{"formula": "H-covered GaN(000-1)", "case": "neutral Sn atom on Ga's site, H on three top atoms in four, 1.05 nm² cell", "xc": "r2SCAN+rVV10", "remark": "this method missed its lab check; the polar slab has an unscreened field", "6th-to-2nd-layer segregation energy, negative when segregation is favoured [eV]": -0.01, "energy of the atom in the fourth layer relative to the sixth layer [eV]": -0.13}